DFT results

According to PBE, the (001) surface of scheelite-type PbWO4 (space group I41/a) (6.0 Å film) (remark: doubtful: it includes the strain energy of another functional's geometry) has an E_surf of 0.32 J/m^2.
According to HSE03, AuI (space group P42/ncm) (under +3% of biaxial strain in the (001) plane) has a calculated max. energy gap near EF of 2.293 eV and a calculated gap between the highest occupied and lowest unoccupied levels of 2.293 eV.
According to r²SCAN, a (010) slab of AlNbO4 (aluminum niobate) (space group Pnc2) (6.9 Å slab) has a conduction band minimum below the vacuum level of 4.65 eV.
According to PBE+D3(BJ), a neutral F interstitial in Bi2Se3 (space group Pnma) (40-atom cell) has a largest host-atom relaxation distance of 0.201 Å.
According to PBEsol, In2GaSb3 (space group P3m1) (remark: doubtful) has a N(E) within ~0.2 eV of EF of 0.030 states/eV per atom.
At the PBEsol level, a film, in (001) orientation, of AuO2 (gold dioxide) (roughly 7 Å in thickness, outermost Au sites occupied by Sb) (remark: doubtful) shows a vacuum work function of 6.01 eV.
At the PBE level, a film, in (111) orientation, of Ag (silver) (roughly 7 Å in thickness, outermost Ag sites occupied by Pt) shows a vacuum work function of 5.90 eV.
At the PBE level, neutral antisite germanium on the silicon sublattice (Ge_{Si}) (site 4 of 7) in Ge5Si7 (space group P3m1) (48-atom simulation cell, Si-rich chemical potentials) shows a ΔEf of -0.07 eV.